Calculated properties

C10H10N4 [P-1, triclinic]; r2SCAN+rVV10; mean Bader charge (C): 0.38 e; mean Bader charge (H): 0.14 e; mean Bader charge (N): -1.31 e
Bi2IrO6 [P42/mnm]; DFT-r2SCAN; mean Bader charge (Bi): 2.12 e; mean Bader charge (Ir): 2.11 e; mean Bader charge (O): -1.06 e
Sc3PtSi3 [C2/m, monoclinic]; DFT-r2SCAN; mean Bader charge (Sc): 1.53 e; mean Bader charge (Pt): -1.95 e; mean Bader charge (Si): -0.88 e
PaPSe [I4/mmm]; DFT-r2SCAN; mean Bader charge (Pa): 1.94 e; mean Bader charge (P): -0.86 e; mean Bader charge (Se): -1.09 e
Sr2Au2Ga3 [C2/m]; DFT-r2SCAN; mean Bader charge (Sr): 1.42 e; mean Bader charge (Au): -1.17 e; mean Bader charge (Ga): -0.17 e
SrLaMg6 [Amm2, orthorhombic]; DFT-r2SCAN; mean Bader charge (Sr): 1.18 e; mean Bader charge (La): 0.78 e; mean Bader charge (Mg): -0.33 e
NiIr2Pt [P4mm, tetragonal]; DFT-r2SCAN; mean Bader charge (Ni): 0.34 e; mean Bader charge (Ir): -0.03 e; mean Bader charge (Pt): -0.28 e
Li2RhGe2 [R-3m, rhombohedral]; DFT-r2SCAN; mean Bader charge (Li): 0.85 e; mean Bader charge (Rh): -0.98 e; mean Bader charge (Ge): -0.36 e
CaGa2Al2 [I4/mmm, tetragonal]; DFT-r2SCAN; mean Bader charge (Ca): 1.38 e; mean Bader charge (Ga): -1.83 e; mean Bader charge (Al): 1.14 e
C12H22N4O2 [Fdd2, orthorhombic]; r2SCAN+rVV10; mean Bader charge (C): 0.49 e; mean Bader charge (H): 0.07 e; mean Bader charge (O): -1.26 e; mean Bader charge (N): -1.21 e
La2Cu4Ge3As [P4mm, tetragonal]; DFT-r2SCAN; mean Bader charge (La): 1.54 e; mean Bader charge (Cu): -0.11 e; mean Bader charge (Ge): -0.57 e; mean Bader charge (As): -0.94 e
C12H8N2O9P2VZn2 [P-1, triclinic]; r2SCAN+rVV10; mean Bader charge (O): -1.43 e
zircon-type NdCrO4; r2SCAN+U; mean Bader charge (Nd): 2.30 e; mean Bader charge (Cr): 2.12 e; mean Bader charge (O): -1.11 e
Na2FeTeO6 [R3, rhombohedral]; r2SCAN+U; mean Bader charge (Na): 0.89 e; mean Bader charge (Fe): 1.97 e; mean Bader charge (Te): 3.40 e; mean Bader charge (O): -1.19 e
LiCa2Rh2 [Immm, orthorhombic]; DFT-r2SCAN; mean Bader charge (Li): 0.83 e; mean Bader charge (Ca): 1.29 e; mean Bader charge (Rh): -1.71 e
Na5FeO4 [Pbca, orthorhombic]; r2SCAN+U; mean Bader charge (Na): 0.85 e; mean Bader charge (Fe): 1.63 e; mean Bader charge (O): -1.47 e